First-principles data

Within r²SCAN, an O atom (bonded to 1 In and 3 Zn; 3.44 Å from the defect) at interstitial H (charge -1; as a hydroxyl; nearest metals Ga at 2.4 Å, In at 2.4 Å, Zn at 2.4 Å, In at 2.7 Å and Ga at 3.4 Å) in amorphous InGaZnO4 (cooled at 3 K/ps) (remark: not checked against measurements; a learned potential made the glass; metals trap two of the electrons, and in HSE06 such forms are almost never as stable as charge +1; includes a lasting rearrangement of the glass; without the cell's charged background, about 0.2 eV higher per unit of positive charge; with the core hole its sign may differ) is found to have an initial-state O 1s binding energy relative to the average for oxygen in the defect-free film of 0.24 eV and an initial-state O 1s core-level binding energy shift relative to the same atom in the defect-free structure of -0.02 eV.